α-AlF3(01-12) at the hexacoordinated surface site, ligand transfer F* + TiCl4 → Cl* + TiFCl3, which hands Cl to a top Al atom (originally bonded to 6 F), 1.92 nm² cell; r2SCAN+rVV10; d(Cl–Al) of the new bond in the product: 2.14 Å
fluorinated α-Al2O3(0001) with 10.2×10¹⁴ F/cm², ligand transfer F* + SiHCl(CH3)2 → Cl* + SiHF(CH3)2, which hands Cl to a top Al atom (originally bonded to 2 O and 2 F), 1.37 nm² cell; r2SCAN+rVV10 (remark: the starting site has a lower form); d(Cl–Al) of the new bond in the product: 2.06 Å